CrMo7N8 [P3m1]; WC (remark: doubtful: it includes the strain energy of another functional's geometry); heat of formation: -0.6 eV per atom